the gas-phase protolysis SiH(CH3)3 + HBr → SiHBr(CH3)2 + CH4 / CCSD(T)//ωB97X-D3(BJ) (remark: the same calculation in ωB97M-V missed its lab check on activation energies; its basis overbinds saddles with such heavy atoms, so the barrier is probably too low) / activation enthalpy at 298 K (from separated reactants, singlet path): 145.7 kJ/mol
dissociation of adsorbed SiHCl3 into adsorbed SiCl3 and H on I-covered, Si-terminated tetragonal MoSi2(112) (5.6 I nm⁻²), surface cell area 1.24 nm² / rev-vdW-DF2 (remark: the barrier may be too high, as the path starts above the reactants' lowest state; the surface itself rearranges; the layer rearranges into a higher form than its reference, and a lower one may exist; the search may have missed a lower arrangement of the layer) / Si-H distance in the transition state (breaking bond): 2.16 Å / magnitude of the transition state's imaginary frequency (rigid slab): 979 cm-1 / net Bader charge on the adsorbate in the transition state: -0.64 e / zero-point correction to the forward barrier: -0.10 eV
ligand-exchange channel of the gas-phase Ti(CH3)Cl3 + SiH3N(CH3)2 reaction leading to Ti(N(CH3)2)Cl3 + SiH3CH3 / ωB97M-V//ωB97X-D3(BJ) (remark: not checked against measurements) / activation enthalpy at 298 K (from separated reactants, singlet path): 65.4 kJ/mol
vacancy on the Si site near the interface of HfO2/SiO2 on Si0.75Ge0.25(001) pseudomorphic to Si, 7.3 Å into the Si0.75Ge0.25 from interface 4, the lower (001) face of Si0.75Ge0.25 against SiO2, at a site bonded to 1 Ge + 3 Si, Fermi level at the VBM of Si0.75Ge0.25, against Si / HSE06 (remark: one site in one model; a nearby site is lower; a lower state of another sort isn't counted; includes a wider rearrangement of the stack; not converged with the cell's size; not checked against measurements) / formation energy (charge -2): 4.48 eV
lone Fe adatom on the Ru(0001)-(1×1)-H surface with H at the fcc sites / RPBE (remark: the same calculation in r2SCAN+rVV10 missed its lab check on barriers) / hopping diffusion barrier in the easiest direction: 0.407 eV
the aqueous cleavage of the Ge-Si bond of Ge(OH)-Si at a corner of a ten-atom cage cut from silicon and capped with H, as on a (111) face, with Si elsewhere (a cluster model of SiGe) by HF2⁻, 3 further explicit waters, etchant at 1 mol/L, direct path with no adduct / ωB97M-V/C-PCM//B3LYP-D4 (remark: this method missed its lab check; the change with temperature is unreliable; a lower path may exist; ωB97M-V's barriers for Ge and SiGe are far above those from measured etch rates) / log10 of the Eyring rate per bond in s⁻¹ (80 °C, 1 mol/L of etchant): -11.3
amorphous In-Ga-Zn-O (In:Ga:Zn = 1:3:2), O atom (bonded to 1 In and 2 Zn; 3.06 Å from the defect) at an O vacancy holding one H (charge +1; as H on metal; the missing O was bonded to 2 In, 1 Ga and 1 Zn; nearest metals In at 2.0 Å, Zn at 2.1 Å, In at 2.4 Å, Ga at 3.0 Å and Ga at 3.3 Å) / HSE06 on r2SCAN geometries (remark: such values missed their lab check; a learned potential made the glass) / quadrupole coupling C_Q of ¹⁷O: 6.15 MHz
cubic ZrN (space group Fm-3m, cubic), uniaxial tension along [111] superimposed on a constant hydrostatic pressure of 8 GPa, other stress components relaxed, stress and strain relative to the hydrostatic state / RPBE (remark: past the first instability in r2SCAN) / true tensile stress (at 22.5% tensile strain): 66.4 GPa / true tensile stress (at 25% tensile strain): 72.1 GPa / true tensile stress (at 27.5% tensile strain): 77.1 GPa / true tensile stress (at 30% tensile strain): 81.7 GPa / true tensile stress (at 32.5% tensile strain): 85.6 GPa / true tensile stress (at 35% tensile strain): 88.9 GPa
Si monovacancy near the interface between Si2N2O and Si(001), in the silicon, 3.5 Å away from interface 1 / HISS (remark: one site in one model; one charge is only metastable; a nearby site is lower; a lower state of another sort isn't counted; a broken-symmetry spin state; the same calculation in HSE06 missed its lab check) / transition level above valence band of Si (+2/+1): -0.19 eV / transition level above valence band of Si (-1/-2): 1.47 eV
wurtzite AlN (space group P63mc), O on N's site next to Si on Al's site, charge -1, spin 1/2, about Cs symmetry, nucleus: Al with 4 N at 1.86 to 1.89 Å, 3.04 Å from the atom with the most spin, mean of 2 alike / PBEsol on HSE06 geometries / quadrupole coupling eQVzz/h of ²⁷Al: 2.10 MHz / net spin on the atom (in its Voronoi cell): 0.006 electrons
Ge(001)-2x1:Cl, reaction H(g) + Cl* → HCl(g) (abstraction by a radical) at a surface Sn atom next to Ge, 2.56 nm² surface cell / HSE06-D3(BJ)//r2SCAN+rVV10 with a ωB97M-V cluster correction (remark: not checked against measurements) / adsorption energy before reaction (negative if bound): 0.00 eV / reaction energy (from the separated reactants to the separated products): -1.12 eV / reaction energy (from the separated reactants to the adsorbed products, before desorption): -1.40 eV / desorption energy of the gaseous product: 0.28 eV
wurtzite AlN with B on 12.5% of the cation sites and Gd on 12.5% of the cation sites, stress-free, one quasi-random Al36B6Gd6N48 cell, uniform polarization reversal through the layered hexagonal structure / r2SCAN+rVV10 / spontaneous polarization (half the charge switched along c): 130.9 μC/cm² / mean travel of the anions relative to the cations: 1.197 Å / effective charge of an anion over its travel: -2.97 e